Simulation summary

LiAl$_5$O$_2$N$_4$ [P2/m] by DFT-r2SCAN → formation energy per atom -2.03 eV/atom
ZnNiMn$_3$O$_8$ [R-3m] by r²SCAN+U → formation energy per atom -1.70 eV/atom
MgV$_2$O$_5$ [Cmcm] by r²SCAN+U+rVV10 → formation energy per atom -2.61 eV/atom
BiCuMg2W4O16 [P2/c] by DFT-HSE06 → formation energy per atom -2.08 eV/atom
Ca6Cd2As2S5 [R-3m] by DFT-r2SCAN → formation energy per atom -1.85 eV/atom
Zn$_2$AuGaTe$_4$ [I-42m] by HSEsol → formation energy per atom -0.43 eV/atom
SrAs$_2$O$_6$ [P6$_3$/mcm] by DFT-HSE06 → formation energy per atom -1.82 eV/atom
Re3N [P-6m2] by DFT-r2SCAN → formation energy per atom -0.10 eV/atom
ZrNb$_2$S$_6$ [P6$_3$/mcm] by r²SCAN+rVV10 → formation energy per atom -1.31 eV/atom
YAg$_5$Te$_4$ [P2/c] by r²SCAN+rVV10 → formation energy per atom -0.44 eV/atom
CsBa$_2$BiI$_2$ [P-3m1] by r²SCAN+rVV10 → formation energy per atom -1.64 eV/atom
AlSi2C2N [Pmn21] by DFT-r2SCAN → formation energy per atom -0.72 eV/atom
Ti4Pt2B9 [P3m1] by DFT-PBEsol → formation energy per atom -0.89 eV/atom
PbGe$_4$O$_{10}$ [Pnnm] by r²SCAN+rVV10 → formation energy per atom -1.71 eV/atom
SrY2Al2Ge2Te3 [R3m] by DFT-r2SCAN → formation energy per atom -1.05 eV/atom
GaAlN$_2$ [Pna2$_1$] by DFT-r2SCAN → formation energy per atom -1.14 eV/atom
Y$_2$GaHf$_3$N$_3$ [Cmcm] by DFT-r2SCAN → formation energy per atom -1.51 eV/atom
Zr8Ga3Ge11BiTe [Amm2] by DFT-r2SCAN → formation energy per atom -0.65 eV/atom
YAgAsBr [P-3m1] by r²SCAN+rVV10 → formation energy per atom -1.25 eV/atom
Cu$_2$CdSnTe$_2$Se$_2$ [Fmm2] by r²SCAN+rVV10 → formation energy per atom -0.32 eV/atom
K$_2$CuNiO$_4$ [Pmn2$_1$] by r²SCAN+U → formation energy per atom -1.19 eV/atom
La$_2$BiInN$_2$ [R3m] by DFT-HSE06 → formation energy per atom -0.92 eV/atom
Ti$_3$WC$_4$ [Pm-3m] by DFT-r2SCAN → formation energy per atom -0.78 eV/atom
Ca27PdC26Se9 [P3m1] by B3LYP → formation energy per atom -0.77 eV/atom
PaCl5 [C2/c] by r²SCAN+rVV10 → formation energy per atom -2.16 eV/atom; vs measured: formation enthalpy = -1145 kJ/mol (single crystal, 298 K)
Ga2AlS4 [P63/mmc] by r²SCAN+rVV10 → formation energy per atom -0.95 eV/atom
NiBeP [F-43m] by DFT-r2SCAN → formation energy per atom -0.34 eV/atom
Bi$_2$Te$_2$S [P-3m1] by rev-vdW-DF2 → formation energy per atom -0.30 eV/atom
NiGe$_2$O$_6$ [P4$_2$/mnm] by HSEsol → formation energy per atom -1.43 eV/atom
CoRh6Pd [Fm-3m] by DFT-r2SCAN → formation energy per atom 0.06 eV/atom
Cu$_2$MgSiSe$_3$S [Cm] by r²SCANh → formation energy per atom -0.74 eV/atom
Pd$_7$S$_2$ [P-4m2], non-spin-polarized by DFT-r2SCAN → formation energy per atom -0.15 eV/atom